Calculated properties

hybrid DFT (HSE06) predicts that B on Si's site next to Mg on Si's site in alpha-quartz SiO2 (P3221) (charge -2, spin 1/2, about C1 symmetry, nucleus: Si with 4 O at 1.59 to 1.63 Å, 3.09 Å from the atom with the most spin) has a spin-up minus spin-down electron count in the atom's Voronoi cell of -0.001 electrons.

hybrid DFT (HSE06) gives the complex formed by N on a lattice site and Al on a lattice site in diamond cubic silicon (charge -1, spin 1/2, about Cs symmetry, nucleus: Si with 4 Si at 2.35 to 2.36 Å, 3.77 Å from the atom with the most spin) a spin-up minus spin-down electron count in the atom's Voronoi cell of 0.031 electrons, a s contribution to the site's PAW-sphere spin magnetisation of 0.004 electrons, an integrated p spin density inside the atomic PAW sphere of 0.009 electrons and a d-projected spin magnetization within the atom's PAW sphere of 0.002 electrons.

hybrid DFT (HSE06) gives the complex formed by a H interstitial defect and a N vacancy defect in β-silicon nitride (P6_3/m, #176) (charge -3, spin 1/2, on the N site with 3 Si at a mean 1.74 Å, about Cs symmetry, nucleus: Si with 4 N at 1.69 to 1.77 Å, 3.41 Å from the atom with the most spin) a spin-up minus spin-down electron count in the atom's Voronoi cell of 0.014 electrons, a s contribution to the site's PAW-sphere spin magnetisation of 0.005 electrons, an integrated p spin density inside the atomic PAW sphere of 0.005 electrons and a d-projected spin magnetization within the atom's PAW sphere of 0.002 electrons.

hybrid DFT (HSE06) gives a vacancy of C next to a vacancy of Si in 4H-SiC (P63mc) (4H polytype, charge +1, spin 3/2, on the hexagonal site of C and the hexagonal site of Si, about C3v symmetry, nucleus: Si with 4 C at 1.88 to 1.89 Å, 3.58 Å from the atom with the most spin, mean of 3 alike) (remark: a state with opposed spins is lower; not HSE06's ground state) a spin-up minus spin-down electron count in the atom's Voronoi cell of 0.000 electrons.

DD-PBE0 on HSE06 geometries predicts that a Mo interstitial defect in monoclinic hafnium oxide (charge +3, spin 1/2, about C1 symmetry, nucleus: Mo with 7 O at 2.03 to 2.29 Å and 1 Hf at 2.50 Å, part of the defect and with the most spin) has a spin-up minus spin-down electron count in the atom's Voronoi cell of 0.701 electrons.